Computed values

Task: estimate the PBEsol ΔSCF on r2SCAN+rVV10 geometries result for a C atom (in a molecule with no bond to the surface; bonded to 3 H and C; one of 3 alike) of intact adsorbed tBuCOOH on (0001) surface of β-Si$_3$N$_4$ with NH$_2$ and NH coverages of 6.0 and 6.0 nm⁻² (surface coverage 0.67 nm⁻²) (remark: its lab check passed, but had no case like this).
Answer: E$_B$(C 1s) (adsorbate-free surface E$_{vac}$ = 0, calibrated to one experimental line) 288.82 eV